Computed values

Pd3Cu3Al2 (Pmmm) was studied in r2SCAN, where its cell volume per atom equals 13 A^3/atom. Within r2SCAN, Am6HfO12 (R-3) is found to have a formation enthalpy of -3.3 eV atom⁻¹. RbLi2AgBr4 (I-42m) was studied in r2SCAN with spin–orbit coupling, where its spin splitting of the valence band equals 0.00 meV and its conduction band spin-splitting energy equals 0.00 meV. IrPd3Sn4 (Pm) was studied in r2SCAN, where its D(EF) equals 0.26 per eV per atom. Within r2SCAN+U, Co3O2F4 (P21/c) is found to have an effective hole mass along a direction tilted 3° from the c axis of 7.0 mₑ, a hole effective mass along the b axis of 13 mₑ and a mh* (3° from a*) of 19 mₑ. YMg3Ag2 (P63/mmc) was studied in r2SCAN, where its ωp equals 4.43 eV, its root mean square (RMS) electron velocity on the Fermi surface equals 4.97 ×10⁵ m/s, its bulk resistivity × electron mean free path equals 13.7 ×10⁻¹⁶ Ω m², its min. plasma freq. equals 4.29 eV, its largest principal value of ωp equals 4.50 eV and its resistivity–mean free path product along the best axis equals 13.3 ×10⁻¹⁶ Ω m². Within r2SCAN, RbMgInF6 (Imma) is found to have an electron mass parallel to the b-axis of 0.59 mₑ, a me* along a of 0.67 mₑ and a c-axis electron effective mass of 0.70 mₑ. HfCoSi (Pnma) was studied in r2SCAN, where its compression modulus equals 181 GPa. Within r2SCAN, Sc3OsAl3Si2 (P-62m) is found to have a cell volume per atom of 17 A^3/atom. Within r2SCAN, FrAg3F6 (P1) is found to have a conduction-band density-of-states effective mass of 4.6 mₑ, a NC (300 K) of 2.5e+20 cm^-3, an energy of the next same-spin conduction band above the lowest conduction band of 0.01 eV, an effective mass (holes) of 3.1 mₑ, a density of states effective mass of holes of 4.1 mₑ and an effective DOS Nv (T = 300 K) of 2.1e+20 cm^-3. Eu3In2P4 (Pnnm) was studied in r2SCAN+rVV10, where its lightness (L*) equals 63, its color coordinate a* equals 0.00, its CIELAB b* equals -8 and its C* equals 8. Within r2SCAN, MgHfSb (P4/nmm) is found to have an unsigned quadrupole coupling constant (QCC) of Hf of 866 MHz, a highest-frequency Hf NQR line of 186 MHz, an EFG Vzz (Sb) of -6.87 ×10²¹ V/m², an asymmetry parameter of the electric field gradient at Sb of 0.00, an unsigned quadrupole coupling constant (QCC) of Sb of 90.2 MHz and a highest-frequency Sb NQR line of 27.1 MHz. Within r2SCAN, YCuS2 (P21/c) is found to have a calculated E_gap of 1.5 eV. Within r2SCAN, Mg3HfPt2 (Pmc21) is found to have an imaginary dielectric function ε2 (interband only) at 0.5 eV of 94, an imaginary dielectric function ε2 (interband only) at 0.75 eV of 71, an imaginary dielectric function ε2 (interband only) at 1 eV of 41, an imaginary dielectric function ε2 (interband only) at 1.25 eV of 31, an imaginary dielectric function ε2 (interband only) at 1.5 eV of 25 and an imaginary dielectric function ε2 (interband only) at 2 eV of 18. Mg6Ga12Sn (R-3) was studied in r2SCAN, where its lightness (L*) equals 91, its color coordinate a* equals 0.00, its CIELAB b* equals 1 and its C* equals 1. Ca2AuZn7 (P-4m2) was studied in r2SCAN, where its hyperbolic spectral bandwidth Δ(ħω) equals 0.00 eV and its average interband contribution to Im(ε) in the 800–2500 nm range equals 40. Au3GaAl2 (P21/m) was studied in r2SCAN, where its Au–Al nearest-neighbor distance equals 2.57 angstrom and its Au–Ga nearest-neighbor distance equals 2.62 angstrom. RbAgNpCl6 (P-31c) was studied in r2SCAN+rVV10, where its average electron effective mass equals 32.00 mₑ. PrY3S6 (P21/m) was studied in r2SCAN, where its average Pr Bader charge equals 1.98 e, its average Y Bader charge equals 2.04 e and its average S Bader charge equals -1.35 e. Within r2SCAN, Y6ReO12 (R-3) is found to have an effective mass of conduction electrons within the a–b plane of 6.5 mₑ and a c-axis electron effective mass of 4.4 mₑ. Fr2NaAcCl6 (Fm-3m) was studied in HSE06, where its calculated minimum vertical gap between the valence and conduction bands equals 6.26 eV, its calculated band-gap energy (incl. SOC) equals 6.23 eV and its calculated minimum vertical band gap in the presence of SOC equals 6.23 eV. HfPdAg (P4/nmm) was studied in r2SCAN, where its N(EF) with SOC equals 0.30 per eV per atom. Re3HS4 (C2/m) was studied in r2SCAN, where its conduction-band density-of-states effective mass equals 0.69 mₑ, its NC (300 K) equals 1.4e+19 cm^-3, its E_CB2 − E_CB1 equals 0.46 eV, its effective mass (holes) equals 3.0 mₑ, its density of states effective mass of holes equals 3.0 mₑ and its effective DOS Nv (T = 300 K) equals 1.3e+20 cm^-3. Within r2SCAN, Ca8IrPd2 (Cm) is found to have a Fermi-level DOS projected onto Ca 3d orbitals (per eV per Ca atom) of 0.40, a Fermi-level DOS projected onto Ir 5d orbitals (per eV per Ir atom) of 0.20 and a Fermi-level DOS projected onto Pd 4d orbitals (per eV per Pd atom) of 0.064.